Task: estimate the DFT (LDA) result for orthorhombic Hf2ZrAl [Pmm2].
Answer: N(E) within ~0.4 eV of E_F 0.933 states/eV per atom

Q: What does HSE06@PBE give for a 3R-silver aluminate(11-20) slab (5.8-Å-thick slab)?
A: The computed direct band gap is 2.838 eV.

Task: estimate the vdW-DF-C09 result for the neutral C vacancy (VC) (next to 4 W) in trigonal WSiC2 [P3m1] (32 atoms per supercell, pure elements as reference) (remark: doubtful: it includes the strain energy of another functional's geometry).
Answer: energy of formation -0.13 eV

Q: What does PET-OMAD-S (machine-learned potential) give for a neutral Zn-on-Cd antisite in CdZnO2 [P3m1] (36-atom cell, from the pure elements)?
A: The energy of formation is -1.06 eV.

Task: estimate the DFT (LDA) result for hexagonal BaCuO3 [P6_3/mmc].
Answer: N(E) within ~0.4 eV of E_F 0.770 states/eV per atom and highest spin magnetic moment among all atomic sites 0.000 μ_B

Q: What does WC give for tetragonal HfTi2Fe [P4/mmm]?
A: The N(E) within ~0.2 eV of E_F is 1.040 states/eV per atom and the average Fermi velocity is 3.037 10⁵ m/s.

Task: estimate the DFT-r2SCAN result for Y replacing Mg (YMg) (site 1 of 2) in trigonal MgZn2O3 [P3m1] (1-in-6 replacement).
Answer: unit-cell edge length a 3.314 Å, lattice constant c 15.45 Å, average nearest-neighbor distance at the 4-coordinate dopant site 2.164 Å and change in cell volume per atom 3.275 %

Q: What does r²SCAN+D3(BJ) give for S substituting for As (next to 3 Al and 1 Ga) in GaAlNAs [Pm] (25% S)?
A: The N(E) within ~0.4 eV of E_F is 0.136 states/eV per atom.